DFT results

PBE+D3(BJ) predicts that trigonal Te (uniaxially strained by -3% along [1$\bar{1}$00]) has a lowest zone-center optical phonon frequency (negative if imaginary) of 76.82 cm⁻¹.
LDA predicts that Sc4InN5 [Immm] (+1.6% biaxial strain in the (010) plane, other dimensions held) has an E$_{strained}$ − E$_{unstrained}$ of 8.949 meV/atom and an average in-plane stress (tensile positive) of 7.597 GPa.